DFT results

Task: estimate the r2SCAN+U result for the (110) surface plane of Y₃CoO₆ in Cmc2₁.
Answer: Ead of NH₃ on a metal(loid) cation -1.05 eV

Task: estimate the r2SCAN result for the (210) surface plane of SrNd₂BeO₅ in Pna2₁ (remark: with the NH3 split).
Answer: Ead of NH₃ on a metal(loid) cation -1.79 eV

Q: What does r2SCAN give for the (110) surface of SrGa2B2O7 in Cmcm (remark: with the NH3 split)?
A: The Ead of NH₃ on a metal(loid) cation is -1.00 eV.

Q: What does r2SCAN give for the (11-20) surface plane of Bi₃ScO₆ in R-3 (remark: with the NH3 split)?
A: The Ead of NH₃ on a metal(loid) cation is -0.22 eV.

Task: estimate the r2SCAN result for the (101) surface plane of Rb₂MgWO₂(AsO₄)₂ in P1 (on: cation).
Answer: Ead of NH₃ on a metal(loid) cation -1.10 eV

Task: estimate the r2SCAN result for the (121) surface plane of ScAlO₃ perovskite.
Answer: Ead of NH₃ on a metal(loid) cation -1.36 eV

Task: estimate the r2SCAN result for the (100) surface plane of CaMgGeO₄ olivine.
Answer: Ead of NH₃ on a metal(loid) cation -1.04 eV

Task: estimate the r2SCAN result for the (110) surface plane of LBO (LiB₃O₅).
Answer: Ead of NH₃ on a metal(loid) cation -1.58 eV

Task: estimate the r2SCAN result for the (010) surface plane of Sc₂Si₂O₇ in P-1.
Answer: Ead of NH₃ on a metal(loid) cation -1.26 eV

Task: estimate the r2SCAN+U result for the (101) surface of Sr2CoGe2O7 in P-421m.
Answer: Ead of NH₃ on a metal(loid) cation -1.33 eV

Q: What does r2SCAN+U give for the (051) surface plane of CaV₄O₆ in P2₁/m (remark: with the NH3 split)?
A: The Ead of NH₃ on a metal(loid) cation is -1.93 eV.

Q: What does r2SCAN+U give for the (110) surface plane of Y₂VO₅ in C2/c?
A: The Ead of NH₃ on a metal(loid) cation is -1.17 eV.

Task: estimate the r2SCAN+U result for the (010) surface of NaV2O4 in Pmmn (on: cation).
Answer: Ead of NH₃ on a metal(loid) cation -0.82 eV

Q: What does r2SCAN give for the (001) surface plane of Rb₂MgWO₂(PO₄)₂ in P1 (on: cation)?
A: The Ead of NH₃ on a metal(loid) cation is -1.33 eV.

Q: What does r2SCAN give for the (10-1) surface of Mg2Ta2O7 in P21/c?
A: The Ead of NH₃ on a metal(loid) cation is -1.38 eV.

Q: What does r2SCAN+U with 1.1 eV on V give for the (100) surface plane of AlV₃O₉ in C2/c (on: cation, u: V 1.1)?
A: The Ead of NH₃ on a metal(loid) cation is -1.72 eV.

Task: estimate the r2SCAN+U result for the (211) surface plane of Y₂MnFeO₆ in P2₁/c (on: cation).
Answer: Ead of NH₃ on a metal(loid) cation -1.23 eV

Task: estimate the r2SCAN result for the (111) surface plane of spiroffite-type Co₂Te₃O₈ (on: cation).
Answer: Ead of NH₃ on a metal(loid) cation -1.13 eV

Task: estimate the r2SCAN+U result for the (100) surface plane of TaVO₄ in I4₁md.
Answer: Ead of NH₃ on a metal(loid) cation -1.49 eV

Q: What does r2SCAN+U give for the (100) surface plane of beta-Sr₂CrO₄ in Pna2₁ (on: cation)?
A: The Ead of NH₃ on a metal(loid) cation is -0.94 eV.

Q: What does r2SCAN+U give for the (201) surface plane of La₂MoO₅ in P4/m?
A: The Ead of NH₃ on a metal(loid) cation is -1.32 eV.

Q: What does r2SCAN+U give for the (10-11) surface of CaMnTi2O6 in R3 (on: cation)?
A: The Ead of NH₃ on a metal(loid) cation is -1.36 eV.

Q: What does r2SCAN+U give for the (100) surface plane of PrMn₂O₅ in Pbam?
A: The Ead of NH₃ on a metal(loid) cation is -1.07 eV.

Q: What does r2SCAN give for the (110) surface plane of HgInAlO₄ in Imma?
A: The Ead of NH₃ on a metal(loid) cation is -0.94 eV.

Q: What does r2SCAN+U give for the (011) surface plane of Ti₁₅VO₂₄ in P1?
A: The Ead of NH₃ on a metal(loid) cation is -1.19 eV.

Q: What does r2SCAN give for the (001) surface plane of CeZr₁₁O₂₄ in Cm (on: cation)?
A: The Ead of NH₃ on a metal(loid) cation is -1.23 eV.

Task: estimate the r2SCAN+U result for the (111) surface plane of Sc₇V₉O₂₄ in P1 (on: cation).
Answer: Ead of NH₃ on a metal(loid) cation -1.02 eV

Q: What does r2SCAN give for the (100) surface of ZnSb2O6 in P42/mnm?
A: The Ead of NH₃ on a metal(loid) cation is -1.76 eV.

Task: estimate the r2SCAN result for the (20-1) surface plane of Ga₄NbO₈ in C2/m.
Answer: Ead of NH₃ on a metal(loid) cation -1.59 eV

Task: estimate the r2SCAN result for the (130) surface plane of Sr₄LaO(BO₃)₃ in Cm.
Answer: Ead of NH₃ on a metal(loid) cation -1.15 eV

Q: What does r2SCAN+U give for the (100) surface plane of marokite (CaMn₂O₄)?
A: The Ead of NH₃ on a metal(loid) cation is -0.83 eV.

Task: estimate the r2SCAN+U result for the (110) surface plane of inverse trirutile Cr₂WO₆ in P4₂/mnm (remark: with the NH3 split).
Answer: Ead of NH₃ on a metal(loid) cation -2.13 eV